Computed values

Compound, Symmetry, System, Method, Remark, Result
amorphous InGaZnO4 of low density (5.24 g/cm³), -, "O atom (bonded to 2 In and 2 Zn; 3.36 Å from the defect) at an O vacancy with one H 3.7 Å away (charge -1; as H on metal; the missing O was bonded to 1 In and 2 Zn; the metals nearest to the vacant site are In at 1.7 Å, Zn at 1.8 Å, Zn at 1.9 Å, Zn at 2.5 Å and Zn at 3.2 Å)", DFT (r2SCAN), "such values missed their lab check; a learned potential made the glass; metals trap two of the electrons, and in HSE06 such forms are almost never as stable as charge +1", ¹⁷O quadrupole coupling constant (C_Q) 1.90 MHz; EFG asymmetry parameter η 0.76
interstitial O near the SiO2/Si(110) interface, -, "0.3 Å into the amorphous SiO2 from interface 1, bonded to 2 Si at charge 0", hybrid DFT (HSE06), one site in one model; the defect moves or rebonds away from this site, "total spin magnetisation in charge state 0 0.00 μ_B; O–Si bond length, the shortest bond of the O atom, in charge state 0 1.599 Å; q_IAO(O), charge state 0 -0.92 e"
monoclinic HfO2, #14, "complex formed by a substitutional nitrogen impurity at the oxygen site and a substitutional niobium impurity at the hafnium site (N(O)–Nb(Hf)), charge +1, spin 1/2, on the O site with 3 Hf at a mean 2.08 Å, about C1 symmetry, nucleus: O with 3 Hf at 2.02 to 2.16 Å, 2.8 Å from the atom with the most spin", r2SCAN on HSE06 geometries, this charge is never the stable one; in a test radical the isotropic part was over 25% off the all-electron value, isotropic hyperfine interaction with the oxygen-17 nucleus -11.0 MHz; A_dip(¹⁷O) (A∥ = A_iso + 2A_dip) -5.51 MHz
the reaction Al(CH3)2Cl* → Al(CH3)2* + Cl* on Al-terminated γ-TiAl(110) precovered with 8.8 CH3 per nm², -, 1.37 nm² cell, RPBE//rev-vdW-DF2, "the layer has a lower arrangement that the search missed; the barrier may be too high, as the path starts above the reactants' lowest state; the saddle has no imaginary mode on a rigid slab; the surface itself rearranges; counts from the reactant's rearranged layer; the top may be too high, as its layer is in a higher form than the reactant's; the search may have missed a lower arrangement of the layer; may include a further rebuilding of the surface; the layer is metastable; it binds differently on the clean surface", "transition-state destabilization relative to the clean surface, both energies referenced to the gas (positive = less stable) 3.26 eV"
amorphous InGaZnO_x (In/Ga/Zn molar ratio 5/1/3), -, "Zn atom (bonded to 5 O at 1.98 to 2.10 Å), melt-quench model no. 6, without defects", r2SCAN with semicore states, "such values missed their lab check; a learned potential made the glass; the sign means little, as η is near 1", ⁶⁷Zn NQCC (C_Q) 12.4 MHz
wurtzite-type AlN containing Zr at 6.25% of cation sites and charge-balancing cation vacancies at 2.08% of cation sites, -, "(0001)-oriented film at -2% epitaxial strain, biaxial, one Al44Zr3N48 special quasirandom structure, uniform switching through the hexagonal layered (h-BN-type) phase", r2SCAN+rVV10, not checked against measurements, "transition-state energy for polarization switching, relative to the initial polar state 474.2 meV per formula unit; end-point energy difference of the switching path (final minus initial) at fixed dopant arrangement 0.2 meV per formula unit; spontaneous polarization P_s (half the switched charge along c) 136.6 μC/cm2"
gaseous Nb(OEt)2, -, name: diethoxoniobium, G0W0@ωB97X-D3(BJ)//ωB97X-D3(BJ), not checked against measurements, "binding energy of occupied level 1 counted down from the HOMO, degenerate levels counted once 6.9 eV; binding energy of occupied level 2 counted down from the HOMO, degenerate levels counted once 7.1 eV; binding energy of occupied level 3 counted down from the HOMO, degenerate levels counted once 10.3 eV; binding energy of occupied level 4 counted down from the HOMO, degenerate levels counted once 11.0 eV; binding energy of occupied level 5 counted down from the HOMO, degenerate levels counted once 13.3 eV; binding energy of occupied level 6 counted down from the HOMO, degenerate levels counted once 13.3 eV"
bare (0001)-oriented Ru, -, "band of the symmetric Ru-O stretch of O bonded to C and two Ru (mixed with the skeletal bend at Ru bonded to O and 9 Ru; one mode per cell) at the reacting site after the step OMe* → H2C=O* + H* (earlier: OMe is adsorbed alone), cell area 1.0 nm²", r2SCAN+rVV10, the product may have lower forms, mean bond length ⟨r⟩ of the stretching bonds 2.131 Å; bond-projected interatomic force constant in Cartesian coordinates 4.4 eV/Å²; assigned motion's contribution to the vibrational band 46 %
α-Al2O3, R-3c, "La on Al's site next to Y on Al's site, charge +2, spin 1, about C1 symmetry, nucleus: La with 10 O at 2.14 to 2.97 Å, part of the defect, 4.21 Å from the atom with the most spin", DD-PBE0 on HSE06 geometries, the isotropic part lacks core polarization, isotropic part of the ¹³⁹La hyperfine tensor 84.4 MHz; ¹³⁹La dipolar hyperfine term A_dip (A∥ = A_iso + 2A_dip) 22.4 MHz
In-Zn-O in the amorphous phase (In:Zn at. ratio 2:1), -, "In atom (bonded to 5 O; 2.68 Å from the defect) at interstitial H (charge +1; as a hydroxyl; nearest metals Zn at 2.3 Å, Zn at 2.4 Å, In at 2.7 Å, Zn at 2.9 Å and In at 2.9 Å)", DFT (r2SCAN), "such values missed their lab check, which had only other elements; a learned potential made the glass", ¹¹⁵In quadrupolar coupling constant C_Q 119 MHz; EFG asymmetry parameter η 0.42
amorphous InGaZnO_x (In/Ga/Zn molar ratio 4/1/1), -, "In atom (bonded to 6 O; 3.60 Å from the defect) at an O vacancy holding one H (charge -1; as H on metal; the missing O was bonded to 3 In; nearest metals In at 1.4 Å, In at 2.2 Å, In at 2.6 Å, In at 3.6 Å and Ga at 3.8 Å)", HSE06 on r2SCAN geometries, "such values missed their lab check, which had only other elements; a learned potential made the glass; metals trap two of the electrons, and in HSE06 such forms are almost never as stable as charge +1; includes a lasting rearrangement of the glass", ¹¹⁵In quadrupolar coupling constant C_Q 207 MHz
elementary step AlH(CH3)2* → Al(CH3)2* + H* on RuAl(100) (Al termination) with acac pre-adsorbed at 2.5 per nm², -, "1.61 nm² cell, acac: acetylacetonate", harmonic transition-state theory on rev-vdW-DF2, "this method missed its lab check on clean surfaces' barriers; the barrier may be too high, as the path starts above the reactants' lowest state; the layer rearranges into a higher form than its reference, and a lower one may exist", "base-10 logarithm of the forward reaction rate constant in s⁻¹ at 200 °C -2.8; base-10 logarithm of the forward reaction rate constant in s⁻¹ at 300 °C 0.1; base-10 logarithm of the forward reaction rate constant in s⁻¹ at 400 °C 2.2; common logarithm of the rate constant of the back reaction in s⁻¹ per site, at 300 °C and unit coverages 0.3; log10 of the reactive sticking probability at 300 °C, assuming no blocking by the layer -6.2"